Computed values

At the LAK level, TiHfGe in P4/nmm, no. 129 shows a D(E) averaged from about 0.4 eV below to about 0.4 eV above EF of 0.705 states/eV per atom.
According to HSE06, Mn₂La₂CGe₂(010) surface in C2/m, no. 12 (d_slab = 8.2 Å) (remark: doubtful: it includes the strain energy of another functional's geometry) has a surface energy σ of 0.2 J/m2.
According to SevenNet-l3i5 (machine-learned potential), Sn substituting for Sb in Mn2Ni9Sb in P4/mmm (1 in 4) has an energy of substitution of -0.2 eV.
According to r2SCAN, a neutral Hf-site vacancy (V(Hf)) in ordered Hf₀.₅Ti₀.₅N in I4₁/amd, no. 141 (32-atom simulation cell) has a reflectivity at 589 nm of 53.60 %, a refractive index at 589 nm of 0.723, a refractive index at 193 nm of 2.257 and an imaginary part of the refractive index at 193 nm of 1.645.
According to HSE03, GaRu₂B in P2₁/m, no. 11 has a D(E) averaged from about 0.4 eV below to about 0.4 eV above EF of 0.292 states/eV per atom.
At the PBEsol+DMFT level, Ti at the La position (Ti(La)) in RuLaBa₂O₆ in R3̄, no. 148 (1 out of 4) (remark: not the ground state) shows a maximum PM-phase persistent d-shell moment of 2.380 μB and a largest unscreened (instantaneous) d-shell local moment of 2.696 μB.
At the r2SCAN level, ZnCrTi₂(110) surface in P4/mmm, no. 123 (d_slab = 8.7 Å) shows a work function φ of 4.5 eV.
At the LDA level, MgSrBaH₆ in P3m1, no. 156 shows a CBM effective mass of 0.39 mₑ.